Relaxed structures from a DFT study of these cases:
- an O vacancy with added H near the interface of Al-doped HfO2/SiO2 on Si(001)
- an O vacancy near the interface of Al-doped HfO2/SiO2 on Si(001)

They can include metastable forms and reference structures, such as a clean host or a free molecule. Learned potentials proposed many of the starting structures, and made any amorphous part.

A periodic cell (Al4H5Hf30O129Si122, charge +1), relaxed in r2SCAN:
290
Lattice="10.8885 0 0 0 10.8885 0 1.0586 -0.7859 38.2747" pbc="T T T"
O 2.973 2.773 0.127
Si 9.387 9.166 0.294
Si 1.947 1.532 0.384
Si 9.938 4.216 0.469
Si 1.199 6.472 0.532
Si 7.237 6.897 0.537
Si 6.443 0.741 0.556
Si 4.8 9.904 0.638
Si 4.088 3.827 0.667
Si 0.21 2.572 1.672
Si 8.295 10.742 1.701
Si 8.383 5.33 1.836
Si 2.849 5.396 1.849
Si 0.078 8.095 1.755
Si 5.67 8.088 1.825
Si 2.969 10.814 1.773
Si 5.621 2.549 1.857
Si 9.7 1.232 3.041
Si 7.001 3.951 3.148
Si 1.534 9.433 3.066
Si 1.516 3.94 3.159
Si 4.255 6.743 3.156
Si 9.685 6.723 3.215
Si 7.034 9.393 3.22
Si 4.236 1.256 3.257
Si 8.369 2.589 4.484
Si 0.168 5.32 4.523
Si 5.616 5.331 4.49
Si 2.874 8.087 4.499
Si 0.17 10.78 4.45
Si 2.867 2.621 4.571
Si 8.341 8.04 4.602
Si 5.626 10.758 4.554
Si 1.499 1.234 5.889
Si 6.995 1.251 5.877
Si 4.261 3.985 5.88
Si 9.69 3.959 5.888
Si 1.537 6.692 5.869
Si 6.951 6.668 5.917
Si 4.235 9.411 5.906
Si 9.728 9.426 5.878
Si 8.347 -0.119 7.23
Si 5.615 2.608 7.236
Si 2.901 5.338 7.234
Si 11.057 8.043 7.24
Si 2.867 -0.118 7.267
Si 11.04 2.596 7.261
Si 8.32 5.303 7.272
Si 5.583 8.033 7.27
Si 9.677 1.227 8.621
Si 4.251 1.25 8.617
Si 6.952 3.945 8.638
Si 1.544 3.968 8.593
Si 4.226 6.672 8.641
Si 9.687 6.692 8.622
Si 1.502 9.393 8.627
Si 6.976 9.414 8.594
Si 5.624 -0.121 9.972
Si 11.011 -0.147 9.991
Si 2.881 2.608 9.983
Si 8.302 2.557 9.984
Si 5.588 5.309 9.999
Si 11.08 5.326 9.958
Si 2.853 8.032 9.987
Si 8.305 8.057 9.986
Si 1.507 1.214 11.313
Si 9.707 3.931 11.258
Si 6.93 6.701 11.348
Si 4.246 9.391 11.297
Si 6.968 1.205 11.406
Si 4.237 3.951 11.383
Si 1.508 6.685 11.387
Si 9.634 9.412 11.4
Si 2.903 -0.14 12.641
Si 8.371 5.311 12.578
Si 5.604 2.577 12.746
Si 11.008 2.557 12.654
Si 5.524 8.046 12.736
Si 10.998 8.042 12.74
Si 2.897 5.336 12.752
Si 8.27 -0.165 12.853
Si 1.488 3.935 13.98
Si 7.013 4.013 13.974
Si 1.548 9.394 14.021
Si 4.228 1.191 14.08
Si 9.674 1.246 14.148
Si 9.612 6.659 14.062
Si 4.217 6.674 14.21
Si 6.839 9.348 14.217
Si 0.531 0.158 15.311
Si 2.674 2.427 15.305
Si 10.822 5.072 15.297
Si 6.117 5.732 15.284
Si 7.783 7.488 15.306
Si 8.548 2.936 15.375
Si 2.946 8.219 15.522
Si 5.169 10.463 15.536
O 1.575 1.311 15.822
O 9.702 4.005 15.825
O 4.055 9.336 15.985
H 3.28 3.06 16.503
O 0.663 5.593 16.658
H 8.164 7.783 16.713
O 11.056 10.298 16.727
O 7.852 2.528 16.809
O 5.905 5.05 16.777
O 2.186 7.69 16.9
O 5.569 0.276 16.962
Si 1.092 6.758 17.672
O 9.934 1.45 17.983
Si 10.635 0.008 18.151
Si 8.409 1.935 18.2
O 10.656 7.55 18.161
Si 5.465 5.268 18.298
O 3.889 4.93 18.412
Si 6.06 0.011 18.479
O 7.51 0.691 18.642
O 5.805 6.773 18.73
O 6.166 9.317 18.736
O 9.596 9.849 18.785
O 1.678 6.079 19.034
O 0.996 0.218 19.203
Si 9.725 8.31 19.243
O 6.162 4.229 19.326
O 8.22 7.721 19.333
O 8.417 2.966 19.456
Si 6.601 7.955 19.484
O 5.138 0.731 19.617
Si 2.794 5.053 19.579
O 2.186 3.593 19.998
Si 7.357 3.826 20.308
Si 0.791 0.726 20.732
O 10.459 8.333 20.691
O 8.166 5.157 20.796
O 10.055 0.77 20.984
O 3.465 5.616 20.952
O 6.176 7.949 21.042
H 1.62 9.62 21.121
Si 1.94 2.703 21.34
O 7.546 10.281 21.38
Hf 5.02 1.126 21.524
O 6.717 3.001 21.592
O 1.411 10.375 21.699
Si 8.867 0.154 21.871
O 3.417 2.294 22.042
Si 8.775 5.835 22.112
O 4.141 -0.45 22.17
O 10.448 5.882 22.21
O 1.916 7.935 22.199
Al 7.196 8.702 22.221
O 8.509 7.432 22.327
O 1.064 3.483 22.442
Hf 3.183 6.574 22.608
Hf 10.683 8.107 22.63
O 9.54 9.915 22.93
O 8.407 1.303 22.95
Al 11.381 4.846 23.326
O 8.247 4.917 23.346
O 4.312 7.925 23.434
O 5.639 1.454 23.483
Hf 2.967 9.602 23.506
Hf 7.121 2.853 23.681
O 6.832 9.046 23.921
O 1.935 5.753 23.963
O 0.99 9.02 24.237
O 5.307 3.769 24.411
O 2.717 0.517 24.548
Hf 3.961 2.142 24.501
O 10.097 7.114 24.473
O 10.646 1.146 24.575
Hf 9.051 0.129 24.66
O 10.495 4.357 24.788
O 2.391 3.399 24.944
Hf 5.612 8.148 25.162
Hf 8.792 5.685 25.347
O 6.93 6.452 25.299
O 7.797 1.454 25.438
O 7.644 3.891 25.45
O 3.994 9.452 25.378
Hf 11.436 2.622 25.54
O 4.295 6.344 25.645
Hf 11.059 8.27 25.894
Hf 2.573 5.222 25.985
Hf 5.756 4.875 26.11
O 9.513 9.635 26.055
O 4.402 1.511 26.369
Hf 2.986 -0.095 26.634
O 1.607 1.494 26.826
O 1.352 6.764 26.887
O 3.977 4.18 26.99
O 9.587 7.161 27.039
O 6.474 8.659 27.042
Hf 8.225 2.615 27.074
O 1.072 4.243 27.135
O 1.514 9.361 27.078
O 10.192 2.34 27.22
O 8.848 4.696 27.334
O 6.318 3.34 27.543
O 6.218 5.946 27.882
Hf 8.543 9.224 27.86
O 8.011 0.289 28.125
Hf 10.585 5.578 28.072
O 3.91 9.108 28.145
Hf 4.488 2.497 28.279
O 3.104 0.842 28.56
Hf 1.099 2.509 28.562
Hf 2.083 8.033 28.583
Hf 5.668 7.747 28.714
O 3.62 6.649 28.941
O 10.177 9.455 29.015
O 2.815 3.359 29.214
Hf 7.114 4.745 29.211
O 5.484 0.932 29.342
O 8.018 2.829 29.323
O 7.669 8.21 29.333
O 10.95 4.07 29.501
O 11.585 6.682 29.522
Hf 3.901 -0.521 29.832
O 5.271 3.924 29.811
O 8.968 5.742 29.798
Hf 7.46 1.033 29.884
O 1.931 9.463 30.034
O 11.679 1.371 30.235
Hf 3.64 5.072 30.178
O 5.095 8.724 30.441
O 6.476 6.321 30.457
Hf 10.875 -0.577 30.651
Al 8.122 7.09 30.76
O 8.947 0.125 30.943
Hf 10.956 5.35 31.088
O 2.003 4.949 31.39
O 3.857 0.019 31.701
O 6.616 0.424 31.721
O 4.062 6.216 31.755
Al 1.189 2.079 31.862
O 7.506 8.269 31.992
O 9.477 6.6 32.072
O 10.899 3.429 32.249
O 10.072 9.154 32.215
Hf 5.458 7.666 32.256
O 0.941 7.106 32.494
Si 5.194 0.119 32.561
O 11.425 0.56 32.571
O 2.713 2.467 32.581
Hf 7.949 10.077 32.709
Si 10.38 7.703 32.917
O 7.228 3.473 33.11
O 5.717 9.585 33.138
Hf 2.584 6.068 33.22
O 6.247 6.09 33.227
O 5.118 1.466 33.415
O 3.565 8.04 33.355
O 9.127 1.394 33.489
O 4.616 3.987 33.46
Si 3.902 2.522 33.661
Si 6.14 4.58 33.736
Si 10.954 3.696 33.928
Si 10.653 0.894 33.971
Si 8.271 2.718 34.131
O 1.043 4.923 34.076
O 9.418 3.839 34.442
O 11.397 2.226 34.532
O 10.113 7.971 34.501
O 7.614 -0.455 34.64
O 3.498 -0.417 34.633
Si 3.205 8.889 34.714
O 1.615 8.667 34.94
O 10.62 -0.353 34.97
O 3.424 5.892 34.993
O 3.49 2.137 35.192
O 6.525 4.551 35.286
O 7.528 2.05 35.384
Si 11.008 9.008 35.442
Si 7.081 0.534 35.825
Si 3.873 0.668 35.82
O 4.005 8.232 35.949
O 5.468 0.511 36.096
Si 3.865 6.651 36.339
Si 6.333 4.94 36.826
O 5.271 6.147 36.936
O 10.86 8.881 37.029
O 2.9 0.262 37.064
O 7.824 0.22 37.221
O 7.728 5.42 37.443
H 10.345 2.881 37.522
O 2.761 6.503 37.489
H 5.599 8.81 37.49
O 5.82 3.624 37.579
O 1.223 4.544 38.245
O 9.36 7.212 38.239

A periodic cell (Al4H5Hf30O129Si122, net moment 1 μB), relaxed in HSE06:
290
Lattice="10.8885 0 0 0 10.8885 0 1.0586 -0.7859 38.2747" pbc="T T T"
O 0.211 5.354 0.007
O 8.337 8.02 0.003
O 3.006 2.804 0.161
Si 9.42 9.193 0.297
Si 1.989 1.561 0.42
Si 9.984 4.244 0.489
Si 6.477 0.761 0.582
Si 1.248 6.496 0.551
Si 7.274 6.922 0.561
Si 4.129 3.851 0.683
Si 4.833 9.932 0.669
Si 0.26 2.61 1.692
Si 0.128 8.137 1.749
Si 8.344 10.775 1.704
Si 3.021 -0.031 1.807
Si 8.436 5.366 1.849
Si 5.718 8.123 1.844
Si 5.669 2.582 1.868
Si 2.901 5.428 1.862
Si 9.747 1.27 3.04
Si 7.052 3.99 3.147
Si 1.58 9.474 3.067
Si 1.569 3.98 3.165
Si 4.305 6.782 3.16
Si 9.743 6.77 3.21
Si 7.089 9.436 3.219
Si 4.292 1.301 3.271
Si 0.228 -0.058 4.443
Si 5.694 -0.08 4.545
Si 8.43 2.639 4.473
Si 0.232 5.375 4.511
Si 5.679 5.383 4.482
Si 2.933 8.139 4.487
Si 2.93 2.675 4.569
Si 8.406 8.093 4.59
Si 1.603 6.748 5.847
Si 1.563 1.29 5.872
Si 7.061 1.307 5.857
Si 4.326 4.043 5.864
Si 9.755 4.016 5.865
Si 7.018 6.727 5.896
Si 4.3 9.466 5.883
Si 9.79 9.481 5.861
Si 2.943 -0.053 7.235
Si 8.418 -0.051 7.203
Si 0.225 2.666 7.232
Si 5.689 2.673 7.205
Si 2.976 5.409 7.205
Si 8.397 5.372 7.238
Si 0.242 8.104 7.207
Si 5.659 8.102 7.239
Si 4.328 1.321 8.576
Si 9.753 1.296 8.581
Si 1.619 4.046 8.553
Si 7.032 4.016 8.589
Si 4.309 6.744 8.601
Si 9.768 6.759 8.585
Si 1.578 9.459 8.578
Si 7.046 9.492 8.558
Si 11.101 -0.074 9.932
Si 5.706 -0.031 9.934
Si 8.389 2.643 9.929
Si 2.964 2.69 9.925
Si 0.278 5.405 9.924
Si 5.682 5.385 9.944
Si 2.939 8.113 9.928
Si 8.396 8.143 9.926
Si 1.589 1.3 11.24
Si 9.796 4 11.211
Si 4.31 9.486 11.235
Si 4.331 4.027 11.312
Si 1.609 6.776 11.332
Si 7.033 6.786 11.27
Si 9.727 9.497 11.336
Si 7.062 1.31 11.351
Si 8.479 5.411 12.507
Si 2.979 -0.023 12.578
Si 11.093 2.612 12.599
Si 5.625 8.14 12.619
Si 5.7 2.685 12.691
Si 3.002 5.412 12.669
Si 11.111 8.15 12.673
Si 8.391 -0.045 12.771
Si 1.596 3.991 13.877
Si 7.112 4.139 13.902
Si 4.325 1.29 14.01
Si 9.758 6.74 13.976
Si 1.605 9.551 13.964
Si 9.776 1.327 14.138
Si 4.342 6.766 14.082
Si 6.947 9.468 14.054
Si 7.937 7.656 15.125
Si 2.777 2.52 15.245
Si 10.958 5.123 15.208
Si 6.288 5.933 15.165
Si 8.635 3.054 15.294
Si 3.067 8.334 15.307
Si 0.614 0.258 15.396
Si 5.3 10.538 15.409
O 9.816 4.091 15.748
O 1.678 1.427 15.79
O 4.194 9.401 15.805
H 3.396 3.19 16.415
O 0.914 5.592 16.519
H 8.254 7.974 16.535
O 2.261 7.82 16.631
O 7.852 2.685 16.674
O 6.247 5.479 16.74
O 5.711 0.268 16.844
O 11.183 10.471 16.855
Si 1.236 6.872 17.438
O 10.706 7.563 17.769
O 9.602 1.299 17.922
Si 8.258 2.143 18.139
O 4.128 5.255 18.153
Si 5.672 5.7 18.213
Si 10.525 0.036 18.256
Si 5.959 0.146 18.444
O 7.048 1.301 18.739
O 5.729 7.224 18.72
O 1.908 6.44 18.838
O 6.645 9.612 18.757
O 9.659 9.696 18.832
O 8.28 7.555 18.975
Si 9.797 8.095 18.989
O 8.546 3.291 19.241
O 6.439 4.791 19.287
Si 3.051 5.42 19.332
O 4.683 0.392 19.387
Si 6.835 8.168 19.42
O 0.645 0.424 19.48
O 2.398 3.965 19.594
Si 7.587 4.162 20.196
O 10.485 7.7 20.391
O 3.746 5.921 20.71
O 8.582 5.304 20.81
H 0.722 2.718 20.942
Si 11.023 0.49 21.04
O 9.406 0.898 20.969
Si 2.106 3.226 20.99
O 6.708 8.187 21.03
O 6.646 0.372 21.289
Hf 4.633 0.714 21.351
O 3.198 2.12 21.357
O 6.855 3.378 21.422
Si 8.115 0.503 21.845
O 11.25 9.969 21.809
O 2.054 4.364 22.199
O 2.041 7.708 22.214
Hf 10.967 8.089 22.224
O 3.757 10.116 22.218
Si 9.059 5.714 22.274
Al 7.502 8.489 22.509
O 8.541 9.943 22.548
O 10.65 5.649 22.621
Hf 3.192 6.206 22.557
O 8.868 7.322 22.65
O 8.008 1.412 23.217
O 5.131 1.637 23.299
O 8.154 4.818 23.286
Hf 6.706 3.005 23.359
Al 0.864 4.49 23.583
O 4.291 7.525 23.573
Hf 2.911 9.238 23.703
O 6.881 8.84 24.122
O 0.844 8.633 24.249
O 5.06 3.897 24.32
O 1.992 5.713 24.307
O 1.945 3.096 24.538
O 10.374 3.792 24.546
Hf 8.518 -0.269 24.624
O 10.272 0.606 24.603
O 2.694 0.294 24.672
Hf 3.769 2.139 24.759
Hf 8.722 5.039 25.267
O 6.912 6.119 25.33
Hf 5.575 7.848 25.317
Hf 11.173 2.097 25.421
O 7.451 3.386 25.361
O 3.955 9.172 25.489
O 10.18 6.276 25.746
O 7.554 0.801 25.859
O 4.297 6.23 26.019
Hf 10.972 8.143 26.041
O 9.266 9.298 25.991
Hf 5.689 4.67 26.162
Hf 2.485 5.227 26.158
O 4.42 1.246 26.466
O 3.818 3.712 26.617
Hf 2.968 -0.267 26.714
O 1.596 1.456 26.811
O 0.935 4.226 27.11
O 1.463 6.755 27.063
O 6.374 8.471 27.107
O 1.413 9.28 27.141
Hf 8.029 2.181 27.18
O 10.044 2.192 27.158
O 8.658 4.599 27.343
O 6.224 3.188 27.594
O 9.874 7.613 27.83
O 6.095 5.796 27.934
Hf 10.393 5.627 27.995
Hf 8.592 9.2 27.995
O 7.886 0.313 28.333
Hf 4.396 2.329 28.329
O 3.823 9.027 28.25
Hf 0.959 2.571 28.481
O 3.048 0.72 28.611
Hf 2.018 7.946 28.692
Hf 5.608 7.623 28.787
O 3.571 6.55 29.042
O 2.749 3.356 29.106
O 10.115 9.919 29.058
Hf 7.075 4.644 29.218
O 7.929 2.761 29.43
O 7.605 8.208 29.404
O 5.378 0.881 29.501
O 10.824 4.067 29.455
O 11.584 6.579 29.608
O 5.192 3.825 29.838
O 8.877 5.699 29.801
Hf 3.826 -0.601 29.936
Hf 7.366 1.011 30.087
O 1.836 9.443 30.128
O 11.674 1.484 30.275
Hf 3.584 4.967 30.251
O 6.416 6.268 30.466
O 5.014 8.634 30.513
Hf 10.881 -0.452 30.726
Al 8.054 7.044 30.776
Hf 10.896 5.325 31.041
O 8.873 0.158 31.153
O 1.937 4.839 31.448
O 3.785 -0.112 31.826
O 6.522 0.264 31.836
O 4.016 6.105 31.839
Al 1.187 2.162 31.899
O 7.453 8.203 32.041
O 9.449 6.593 32.051
O 10.059 9.141 32.23
Hf 5.407 7.588 32.297
O 10.858 3.439 32.352
O 0.903 7.047 32.534
O 11.432 0.631 32.619
O 2.732 2.457 32.629
Si 5.117 -0.025 32.689
Hf 7.936 9.988 32.767
Si 10.354 7.685 32.906
O 7.26 3.423 33.158
O 6.253 6.018 33.236
Hf 2.521 6.01 33.265
O 5.65 9.451 33.273
O 3.503 7.978 33.379
O 5.083 1.36 33.491
O 4.669 3.896 33.55
O 9.143 1.402 33.608
Si 3.911 2.462 33.716
Si 6.17 4.526 33.772
Si 10.671 0.916 34.028
Si 10.936 3.693 34.02
Si 8.282 2.704 34.219
O 1.04 4.897 34.206
O 10.096 7.968 34.5
O 11.401 2.232 34.63
O 9.408 3.833 34.562
O 3.47 -0.464 34.693
O 7.599 -0.48 34.692
Si 3.194 8.836 34.734
O 10.66 -0.368 34.98
O 3.443 5.85 35.017
O 1.613 8.608 34.996
O 3.478 2.089 35.245
O 6.603 4.55 35.314
O 7.49 2.035 35.442
Si 11.004 8.989 35.439
Si 7.069 0.512 35.858
Si 3.872 0.626 35.86
O 4.032 8.201 35.953
O 5.461 0.465 36.153
Si 3.899 6.624 36.337
Si 6.383 4.95 36.839
O 5.312 6.144 36.938
O 10.852 8.889 37.031
O 2.918 0.254 37.128
O 7.833 0.219 37.252
H 10.393 2.907 37.546
O 7.763 5.443 37.479
O 2.818 6.503 37.511
H 5.605 8.83 37.53
O 5.871 3.644 37.608

A periodic cell (Al4H5Hf30O129Si122, charge -1), relaxed in HSE06:
290
Lattice="10.8885 0 0 0 10.8885 0 1.0586 -0.7859 38.2747" pbc="T T T"
O 0.198 5.339 0.002
O 8.326 8.007 0.001
O 2.989 2.792 0.172
Si 9.416 9.18 0.267
Si 1.984 1.538 0.407
Si 9.971 4.229 0.478
Si 1.241 6.485 0.523
Si 6.476 0.748 0.554
Si 7.266 6.91 0.564
Si 4.126 3.839 0.654
Si 4.826 9.92 0.652
Si 0.249 2.591 1.675
Si 0.12 8.123 1.727
Si 8.336 10.758 1.687
Si 5.662 2.567 1.845
Si 2.895 5.417 1.836
Si 8.429 5.353 1.848
Si 5.707 8.115 1.837
Si 3.016 10.841 1.8
Si 9.733 1.255 3.026
Si 1.56 3.968 3.142
Si 7.037 3.974 3.136
Si 4.29 6.769 3.146
Si 1.568 9.457 3.054
Si 9.737 6.76 3.197
Si 7.079 9.426 3.208
Si 4.285 1.291 3.256
Si 0.212 -0.075 4.429
Si 5.68 -0.092 4.534
Si 8.413 2.621 4.461
Si 0.22 5.358 4.495
Si 5.66 5.366 4.469
Si 2.915 8.121 4.478
Si 2.915 2.661 4.551
Si 8.392 8.078 4.577
Si 7.042 1.292 5.85
Si 9.739 4.002 5.849
Si 1.582 6.729 5.838
Si 1.546 1.277 5.856
Si 4.305 4.027 5.854
Si 7 6.711 5.882
Si 4.283 9.452 5.87
Si 9.772 9.465 5.85
Si 2.922 -0.069 7.223
Si 8.397 -0.071 7.194
Si 0.204 2.648 7.218
Si 5.665 2.655 7.195
Si 2.949 5.386 7.198
Si 8.376 5.354 7.226
Si 0.22 8.086 7.198
Si 5.638 8.084 7.228
Si 4.303 1.303 8.57
Si 9.731 1.28 8.568
Si 1.592 4.023 8.552
Si 7.008 3.998 8.577
Si 4.279 6.727 8.585
Si 9.741 6.742 8.576
Si 1.554 9.444 8.566
Si 7.023 9.473 8.552
Si 5.679 -0.053 9.929
Si 11.073 -0.091 9.921
Si 8.36 2.619 9.916
Si 2.935 2.663 9.928
Si 5.647 5.366 9.924
Si 11.134 5.386 9.918
Si 2.912 8.097 9.917
Si 8.368 8.121 9.924
Si 1.56 1.266 11.246
Si 9.756 3.981 11.201
Si 4.284 9.463 11.232
Si 7.035 1.287 11.345
Si 4.302 4.012 11.304
Si 1.577 6.763 11.319
Si 6.984 6.766 11.256
Si 9.701 9.483 11.329
Si 8.411 5.379 12.487
Si 2.946 -0.069 12.59
Si 11.059 2.595 12.584
Si 5.588 8.117 12.625
Si 5.67 2.663 12.68
Si 2.976 5.409 12.656
Si 11.078 8.134 12.667
Si 8.356 -0.074 12.771
Si 1.56 3.994 13.845
Si 7.059 4.118 13.915
Si 9.68 6.729 13.925
Si 4.296 1.268 13.996
Si 1.588 9.491 13.997
Si 9.743 1.308 14.121
Si 4.305 6.751 14.098
Si 6.908 9.437 14.067
Si 10.893 5.137 15.136
Si 7.882 7.61 15.142
Si 2.759 2.533 15.206
Si 6.216 5.887 15.216
Si 8.601 3.033 15.284
Si 0.605 0.256 15.351
Si 3.046 8.286 15.399
Si 5.267 10.53 15.419
O 1.657 1.439 15.725
O 9.782 4.083 15.689
O 4.161 9.395 15.832
H 3.375 3.202 16.377
O 0.804 5.679 16.425
H 8.262 7.933 16.533
O 7.849 2.699 16.687
O 5.699 0.3 16.827
O 6.076 5.423 16.774
O 2.341 7.727 16.767
O 11.217 10.479 16.811
Si 1.204 6.81 17.491
O 9.805 1.492 17.84
O 10.772 7.661 17.847
Si 8.361 2.144 18.121
Si 10.59 0.137 18.198
O 4.015 5.087 18.258
Si 5.558 5.543 18.294
Si 6.048 0.111 18.409
O 7.332 1.054 18.637
O 6.464 9.467 18.657
O 9.581 9.867 18.68
O 1.709 6.078 18.828
O 5.755 7.032 18.862
O 8.315 7.626 18.91
Si 9.785 8.283 18.963
O 8.535 3.257 19.274
O 6.331 4.538 19.272
O 0.753 0.468 19.382
O 4.887 0.553 19.419
Si 2.882 5.118 19.411
Si 6.835 8.1 19.414
O 2.344 3.606 19.716
Si 7.527 4.084 20.233
O 10.435 8.139 20.42
O 3.492 5.788 20.74
O 8.377 5.345 20.813
Si 11.397 0.956 20.939
O 6.818 8.221 21.016
O 9.731 1.123 21.084
Si 2.135 2.832 21.154
O 7.013 0.276 21.259
Hf 4.977 0.688 21.41
O 6.887 3.238 21.462
O 3.45 2.022 21.662
O 0.821 -0.365 21.885
Si 8.451 0.534 21.877
O 1.846 7.916 22.129
O 1.988 4.083 22.213
Si 9.051 5.655 22.249
Hf 10.888 8.744 22.207
O 4.027 10.09 22.169
O 10.566 5.243 22.448
Hf 2.815 6.265 22.521
Al 7.67 8.494 22.467
O 8.916 9.89 22.498
O 8.984 7.279 22.643
O 8.177 1.354 23.27
O 5.419 1.477 23.331
H 11.315 2.449 23.306
O 8.132 4.803 23.316
Hf 6.834 2.958 23.447
O 4.076 7.505 23.431
Al 0.719 4.218 23.504
Hf 2.898 9.336 23.539
O 6.955 8.908 24.022
O 1.749 5.671 24.18
O 0.74 8.773 24.191
O 5.108 3.745 24.365
O 2.611 0.362 24.532
Hf 3.804 2.061 24.517
Hf 8.433 -0.319 24.73
O 10.215 0.471 24.786
O 2.141 3.249 24.861
O 10.364 3.924 24.868
Hf 5.471 7.813 25.152
Hf 11.191 2.062 25.318
Hf 8.7 5.079 25.318
O 6.854 6.143 25.275
O 3.902 9.241 25.319
O 7.501 3.399 25.41
O 4.245 6.196 25.776
O 7.513 0.831 25.898
Hf 2.421 5.13 26.038
O 9.995 6.41 26.023
Hf 11.027 8.175 25.997
O 9.208 9.225 26.108
Hf 5.641 4.699 26.155
O 4.319 1.414 26.324
Hf 2.938 -0.2 26.641
O 1.512 1.422 26.812
O 3.852 3.978 26.94
O 1.563 6.829 26.866
O 6.065 8.429 26.932
O 1.4 9.386 27.031
O 10.043 2.242 27.147
Hf 8.051 2.246 27.201
O 0.95 4.342 27.288
O 8.603 4.61 27.405
O 6.228 3.22 27.608
O 6.075 5.846 27.887
Hf 10.377 5.671 28.042
O 10.381 7.844 28.092
Hf 8.894 9.367 28.119
O 3.726 9.086 28.179
O 7.929 0.346 28.346
Hf 4.362 2.427 28.307
O 3.101 0.745 28.52
Hf 0.877 2.57 28.462
Hf 1.904 7.981 28.585
Hf 5.51 7.667 28.657
O 10.328 -0.579 29.017
O 3.562 6.658 28.957
O 2.683 3.299 29.181
Hf 7.046 4.699 29.177
O 7.711 8.27 29.254
O 5.387 0.934 29.498
O 7.886 2.81 29.474
O 10.706 4 29.527
O 0.89 6.382 29.602
O 8.917 5.797 29.724
O 5.116 3.958 29.791
Hf 3.814 -0.572 29.869
Hf 7.354 1.04 30.082
Hf 3.446 5.026 30.116
O 1.824 9.457 30.119
O 0.862 1.543 30.331
O 6.454 6.351 30.423
O 5.052 8.7 30.417
Al 8.086 7.127 30.665
Hf 10.99 -0.357 30.79
Hf 10.903 5.267 31.048
O 8.888 0.146 31.148
O 1.938 4.737 31.511
O 3.984 6.12 31.735
O 3.798 -0.094 31.782
O 6.544 0.297 31.842
Al 1.241 2.264 31.92
O 9.485 6.62 32.001
O 7.486 8.24 31.957
Hf 5.424 7.575 32.171
O 10.123 9.159 32.219
O 10.842 3.457 32.424
O 0.944 7.032 32.536
Si 5.127 -0.034 32.65
O 11.476 0.706 32.656
O 2.752 2.453 32.721
Hf 7.96 9.996 32.727
Si 10.396 7.689 32.869
O 7.297 3.441 33.165
Hf 2.55 5.974 33.231
O 6.239 6.024 33.182
O 5.653 9.426 33.204
O 3.524 7.946 33.357
O 5.095 1.317 33.521
O 9.169 1.42 33.642
O 4.711 3.878 33.578
Si 3.955 2.448 33.758
Si 6.195 4.545 33.751
Si 10.701 0.95 34.059
Si 10.943 3.718 34.084
Si 8.299 2.715 34.239
O 1.052 4.919 34.258
O 10.12 7.971 34.471
O 9.41 3.845 34.631
O 3.491 -0.491 34.691
O 7.606 -0.487 34.673
O 11.402 2.258 34.711
Si 3.221 8.806 34.705
O 10.697 -0.36 34.984
O 3.476 5.816 35.001
O 1.64 8.598 35
O 3.532 2.074 35.294
O 6.631 4.604 35.299
O 7.473 2.036 35.441
Si 11.026 8.985 35.41
Si 7.081 0.499 35.836
Si 3.899 0.588 35.857
O 4.051 8.175 35.938
O 5.482 0.419 36.182
Si 3.903 6.601 36.315
Si 6.377 4.94 36.827
O 5.298 6.122 36.971
O 10.848 8.87 37.01
O 2.935 0.216 37.128
O 7.856 0.21 37.236
H 10.37 2.895 37.541
O 7.75 5.412 37.502
O 2.804 6.488 37.484
H 5.584 8.803 37.52
O 5.86 3.615 37.57
